DFT results

NiMo2W (space group R-3m, No. 166)
functional: PET-OMat-S (machine-learned potential)
remark: without LO-TO splitting
highest Γ-point phonon frequency: 226 cm^-1

PbAu2Ag (space group Cmc21, No. 36)
functional: DFT-HSE06
remark: without LO-TO splitting
highest Γ-point phonon frequency: 139 cm^-1

C8H9NTe (space group P-1, No. 2)
functional: rVV10
remark: without LO-TO splitting
highest Γ-point phonon frequency: 3136 cm^-1

Al3MgEu (space group I-4m2, No. 119)
functional: DFT-r2SCAN
remark: without LO-TO splitting
highest Γ-point phonon frequency: 382 cm^-1

AlOs4 (space group I4/m, No. 87)
functional: PET-OMat-S (machine-learned potential)
remark: without LO-TO splitting
highest Γ-point phonon frequency: 285 cm^-1

FeZrMgGe2 (space group C2/m, No. 12)
functional: MACE-MPA-0 (machine-learned potential)
remark: without LO-TO splitting
highest Γ-point phonon frequency: 281 cm^-1

CoZnK2H6 (space group P-3m1, No. 164)
functional: MACE-MPA-0 (machine-learned potential)
remark: without LO-TO splitting
highest Γ-point phonon frequency: 1496 cm^-1

TlFe2Te3 (space group Cmcm, No. 63)
functional: MACE-MPA-0 (machine-learned potential)
remark: without LO-TO splitting
highest Γ-point phonon frequency: 238 cm^-1

ordered Ti0.0625Zr0.9375 (space group Pm-3m, No. 221)
functional: PET-OMat-S (machine-learned potential)
remark: without LO-TO splitting
highest Γ-point phonon frequency: 172 cm^-1

W2ZrC3 (space group Immm, No. 71)
functional: PET-OMAD-S (machine-learned potential)
remark: without LO-TO splitting
highest Γ-point phonon frequency: 674 cm^-1

alpha-Ta2C (space group P-3m1)
functional: rev-vdW-DF2
remark: without LO-TO splitting
highest Γ-point phonon frequency: 653 cm^-1

CdZnZr4N (space group P-1, No. 2)
functional: MACE-MPA-0 (machine-learned potential)
remark: without LO-TO splitting
highest Γ-point phonon frequency: 475 cm^-1

AgIrHf (space group Cmcm, No. 63)
functional: DFT-PBEsol
remark: without LO-TO splitting
highest Γ-point phonon frequency: 243 cm^-1

BiSb5Te9 (space group P3m1, No. 156)
functional: rVV10
remark: without LO-TO splitting
highest Γ-point phonon frequency: 156 cm^-1

Ga5InAsP5 (space group P3m1, No. 156)
functional: PET-MAD-S 1.6 (machine-learned potential)
remark: without LO-TO splitting
highest Γ-point phonon frequency: 382 cm^-1

Hf3In2N4 (space group P-3m1, No. 164)
functional: PET-OMat-S (machine-learned potential)
remark: without LO-TO splitting
highest Γ-point phonon frequency: 401 cm^-1